[DFT-PBEsol] NbRu2Ta [P4/mmm], (110) slab, 8.6 Å thin film: density of states within about 0.2 eV of the Fermi level = 0.945 states/eV per atom
[DFT-r2SCAN] Cr2In [I4/mmm], (101) surface, 8.6 Å film: density of states within about 0.2 eV of the Fermi level = 0.652 states/eV per atom
[DFT-PBEsol] AgLi6Zn [R-3m], (10-10) slab, 6.5 Å thin film: density of states within about 0.2 eV of the Fermi level = 0.414 states/eV per atom
[RPBE] CuFe [P4/mmm], (110) slab, 7.0 Å thin film: density of states within about 0.2 eV of the Fermi level = 0.802 states/eV per atom, spin polarisation near the Fermi level = -60.26 %, largest spin moment on one atom = 2.811 μB
[revPBE] C40 NbSi2 [P6222], (0001) surface, 8.8 Å film: density of states within about 0.2 eV of the Fermi level = 0.763 states/eV per atom
[DFT-PBEsol] MnSi4V [C2/m]: density of states within about 0.2 eV of the Fermi level = 0.345 states/eV per atom
[DFT-PBEsol] Ge3LiSr2 [Pnnm], (010) slab, 17.6 Å thin film: density of states within about 0.2 eV of the Fermi level = 0.210 states/eV per atom
[SCAN] MoSi4W, (100) film, thickness ≈ 8 Å, indexed as {001} in the underlying tetragonal cell, Ge substituted for the outermost Si: density of states within about 0.2 eV of the Fermi level = 0.424 states/eV per atom
[DFT-PBE] Au2Mn [I4/mmm], (110) slab, 11.8 Å thin film: density of states within about 0.2 eV of the Fermi level = 0.436 states/eV per atom, spin polarisation near the Fermi level = -26.46 %, largest spin moment on one atom = 4.134 μB
[DFT-PBE] CoCuSi4 [R-3m], (11-20) surface, 7.8 Å film (remark: doubtful): density of states within about 0.2 eV of the Fermi level = 0.330 states/eV per atom
[DFT-PBE] antifluorite diiridium phosphide, (111) slab, 9.7 Å thin film: density of states within about 0.2 eV of the Fermi level = 0.342 states/eV per atom
[DFT (LDA)] MnVC2 [P-6m2]: density of states within about 0.2 eV of the Fermi level = 0.336 states/eV per atom
[DFT-PBE] beta-tin silicon: density of states within about 0.2 eV of the Fermi level = 0.351 states/eV per atom, mean Fermi velocity = 12.61 10⁵ m/s
[DFT-PBE] aluminum antimonide (AlSb) [I-4m2], (100) slab, 13.7 Å thin film: density of states within about 0.2 eV of the Fermi level = 0.405 states/eV per atom
[DFT-PBEsol] WC-type tungsten mononitride, (11-20) slab, 4.3 Å thin film: density of states within about 0.2 eV of the Fermi level = 0.652 states/eV per atom
[DFT-PBE] delafossite PdCoO2 [R-3m], (11-20) surface, 7.2 Å film: density of states within about 0.2 eV of the Fermi level = 0.571 states/eV per atom
[rev-vdW-DF2] NaCl-type lanthanum monoselenide, (110) slab, 8.5 Å thin film: density of states within about 0.2 eV of the Fermi level = 0.790 states/eV per atom
[DFT (LDA)] 4Ha-niobium diselenide, sheet, 1 monolayer: density of states within about 0.2 eV of the Fermi level = 0.927 states/eV per atom
[DFT-PBEsol] iron (Fe) [Fm-3m], (001) slab, 13.6 Å thin film (remark: doubtful): density of states within about 0.2 eV of the Fermi level = 1.873 states/eV per atom
[rev-vdW-DF2] AlBi2In [R-3m]: density of states within about 0.2 eV of the Fermi level = 0.606 states/eV per atom
[DFT (LDA)] CN2NbW2 [P-6m2], (11-20) slab, 8.7 Å thin film: density of states within about 0.2 eV of the Fermi level = 0.368 states/eV per atom
[DFT-r2SCAN] NbSe4Y [P2/m], sheet, 1 monolayer: density of states within about 0.2 eV of the Fermi level = 0.148 states/eV per atom
[DFT-PBEsol] PdSiTi4 [P-6m2], (11-20) slab, 6.7 Å thin film: density of states within about 0.2 eV of the Fermi level = 1.689 states/eV per atom
[DFT-PBEsol] Pt2Si2Th [P4/nmm], (100) slab, 4.3 Å thin film: density of states within about 0.2 eV of the Fermi level = 0.675 states/eV per atom